DFT results

Hf<sub>5</sub>InPt<sub>4</sub> [C2/m] by DFT (PBEsol) → atomic volume 20.6 Å^3/atom